Simulation summary

Q: What does GGA-PBEsol give for LaSc2Ga4 (Immm, orthorhombic)?
A: The E_form is -0.64 eV atom⁻¹.

Task: estimate the HSE06+D3(BJ) result for an atomically thin sheet of W4SnS10 (Cm, monoclinic) (1L) (remark: doubtful: it includes the strain energy of another functional's geometry).
Answer: E_form -0.62 eV atom⁻¹

Task: estimate the GGA-PBEsol result for the (110) surface of W5Ag2 (C2/m) (13.1 Å film).
Answer: vacuum work function 4.65 eV

Task: estimate the r2SCAN+rVV10 result for Sc substituting for Bi in MgBi2O6 (P42/mnm) (1 in 8) (remark: doubtful: the moment doesn't fit the electron count, so bands are partly filled on this k-mesh).
Answer: net magnetic moment of the simulation cell (spin only) 0.667 μB and maximum atom-resolved spin moment 0.434 μB

Task: estimate the SevenNet-l3i5 (machine-learned potential) result for the point defect Ag_Mg in MgMnAu2 (P4/mmm, tetragonal) (1/8 substitution).
Answer: substitution energy 0.66 eV

Task: estimate the r2SCAN+D3(BJ) result for CuClI (C2/m, monoclinic).
Answer: D(E) averaged from about 0.2 eV below to about 0.2 eV above EF 0.480 states/eV per atom

Q: What does LDA give for ScBi2Se2S2Cl (Cm, monoclinic) (remark: doubtful: it includes the strain energy of another functional's geometry)?
A: The E_form is -1.09 eV atom⁻¹.

Task: estimate the r²SCAN result for the point defect C_i^× in α-MoB2 (P6/mmm, hexagonal) (24-atom supercell).
Answer: maximum displacement of a host atom from its unrelaxed position 0.426 angstrom

Q: What does r2SCAN+SOC give for the point defect Lu_Sc (6-fold site) in Sc5InAl2 (I4/mcm, tetragonal) (1/20 substitution) (remark: doubtful: it includes the strain energy of another functional's geometry)?
A: The substitution energy is 0.17 eV.

Q: What does PBEsol+D3(BJ) give for the (11-20) face of MgBe2P2 (P-3m1, trigonal) (12.7 Å thick film) (remark: doubtful: it includes the strain energy of another functional's geometry)?
A: The surface formation energy is 1.41 J/m².

Task: estimate the TM result for Zr2Ti4NbN7 (R-3m) (remark: doubtful: it includes the strain energy of another functional's geometry).
Answer: E_form -1.72 eV atom⁻¹

Q: What does M06-SX give for CaWO4 (I41/a)?
A: The theoretical electronic band gap is 6.54 eV.

Task: estimate the HSE result for Sc4SiSe3 (I4/mmm, tetragonal).
Answer: theoretical electronic band gap 0.00 eV

Task: estimate the HISS result for the (110) surface of CrRh2Te4 (C2/m) (11.3 Å film).
Answer: maximum atom-resolved spin moment 3.751 μB

Q: What does HSE give for the point defect Mg_Zn in LiNbO3-type ZnSnO3 (R3c, rhombohedral) (1/8 substitution)?
A: The theoretical largest energy gap near the Fermi level is 3.250 eV and the theoretical energy separation between the highest filled and lowest empty states is 3.250 eV.
In experiments on undoped ZnSnO3 (R3c), the band gap is 3.4 eV.

Task: estimate the vdW-DF3-opt2 result for the point defect Na_Hf in ordered Hf0.5Zr0.5V2 (F-43m, cubic) (1/4 substitution).
Answer: substitution energy 2.63 eV